Crystal; Space group; Method; Remark; Enthalpy of formation [eV atom⁻¹]
Li3BrI2; Imm2, #44; DFT-PBEsol; -; -1.5
Fe4Pt3CuNi; Cm, #8; DFT-r2SCAN; doubtful: it includes the strain energy of another functional's geometry; -0.2